First-principles data

Formula & Space group & Case & Theory & Remark & E_m along [001] (no ZPE) [eV] & E_m along [001] (incl. r2SCAN ZPE) [eV] \\
\hline
tetragonal Ta4N5 & I4/m, #87 & diffusion of interstitial hydrogen & r2SCAN+rVV10 on rescaled r2SCAN geometries & not checked against measurements & 2.04 & 1.99 \\
hexagonal niobium disilicide & P6222, #180 & diffusion of interstitial phosphorus, on the way P takes a site of Si and pushes that atom out & r2SCAN+rVV10 on rescaled r2SCAN geometries & not checked against measurements & 0.79 & 0.77 \\
tetragonal tantalum & P42/mnm, #136 & diffusion of interstitial sulfur & RPBE on rescaled r2SCAN geometries & not checked against measurements & 0.97 & 0.96 \\
orthorhombic titanium disilicide & Cmcm, #63 & diffusion of interstitial carbon & PBEsol on rescaled r2SCAN geometries & not checked against measurements & 1.75 & 1.71 \\